At the r²SCAN+SOC level, a P-on-C substitution (next to 3 Hf and 3 Ti) in C4HfTi2W (R-3m) (1 out of 16) (remark: doubtful: the cells may differ in a second way, such as a distortion that only some of them made, so their differences needn't come from the stated change) shows an electronic DOS in a window of about ±0.4 eV centered on the Fermi energy of 0.212 states/eV per atom.